Simulation summary

Formula	Space group	System	Theory	Remark	Result
Zn-doped monoclinic Hf0.5Zr0.5O2 (P21/c) with Zn on 6.25% of cation sites and charge-compensating vacancies on 3.12% of O sites	-	stress-free, one quasi-random Hf15Zr15Zn2O62 cell	r²SCAN+rVV10	not checked against measurements	⟨ε_∞⟩ 4.64
4H-SiC	P63mc	Mo on Si's site, on the 2a site with 4 C neighbours at a mean 1.88 Å	r2SCAN	the spin is unsure	unpaired electron number in the q = +2 state 0.0; unpaired electron number in the q = +1 state 1; unpaired electron number in the q = 0 state 2; local magnetic moment on the Mo atom in charge state +1, within its PAW sphere 0.81 μ_B; local magnetic moment on the Mo atom in charge state 0, within its PAW sphere 1.60 μ_B
TiSi (titanium monosilicide)	Pnma, No. 62	freestanding NW (wire axis ∥ [100], D = 0.76 nm), 20 atoms per repeat, as Ti10Si10	r2SCAN	not checked against measurements; magnetic here, unlike the bulk, perhaps spuriously	energy ΔE above the bulk crystalline phase (T = 0 K) 1.095 eV atom⁻¹; excess energy per unit nominal surface area at 0 K 2.26 J m⁻²
β-Ga2O3 (C2/m) with Sb on 1.67% of the Ga sites (6.3×10²⁰ cm⁻³)	-	periodic array of neutral dopants, site beside 6 O, at the undoped r2SCAN lattice, site symmetry m, no spin-orbit coupling	LAK on r²SCAN geometries	not checked against measurements; another form is close in energy, and other methods may prefer it	doping-induced valence band edge shift (aligned at the host cores) -0.013 eV; Bloch character retained by the valence band edge 98 %; Sb character at the top of the valence band 0.1 %
TiAl2	Cmmm, No. 65	with the a axis shorter than b	PBEsol	not checked against measurements	electron-phonon coupling strength λ 0.190; electron–phonon transport coupling parameter λ_tr for current along a 0.214; λ_tr (∥ b) 0.206; transport electron-phonon coupling strength λ_tr for current along c 0.209; ω_ln (log-averaged phonon frequency) 27.6 meV
bare Mo(110)	-	surface Mo atom (bonded to 10 Mo, and to Mo of the adsorbate; 0.1 Å below the adsorbate-free surface's top heavy atom; one of 2 alike) beside the adsorbed product of the step MoCl3* → MoCl2* + Cl* (earlier: MoCl5 dissociates at its bond to Cl, then the fragment gives Cl to the face), coverage 0.89 per nm²	PBEsol ΔSCF on r²SCAN+rVV10 geometries	its lab check passed, but had no case like this; the product may have lower forms	Mo 3d5/2 core-level binding energy (CLBE, Fermi-level reference, aligned to one measured peak) 227.44 eV; Mo 3d5/2 core-level shift with respect to the substrate line -0.45 eV
freestanding 1T-ZrSe2 monolayer with one Al adatom	-	-	r²SCAN+rVV10	a shallow level, mostly set by the cell's size; depends on the cell's size; such values missed their lab check	charge-state transition level (+/0) referenced to the VBM 0.66 eV; charge-state transition level (+/0) under the CBM 0.18 eV; ε(+1/0) vs. vacuum -5.33 eV
low quartz (silica)	-	defect pair of B substituting for Si and Ga substituting for Si, charge -1, spin 1/2, about C1 symmetry, nucleus: O with 1 B at 1.53 Å and 1 Ga at 1.91 Å, with the most spin	PBEsol on HSE06 geometries	-	¹⁷O isotropic hyperfine coupling constant -27.7 MHz; b(¹⁷O) in A∥ = a + 2b -104 MHz; e²qQ/h for ¹⁷O -9.35 MHz; Voronoi atomic spin population ρ 0.694 electrons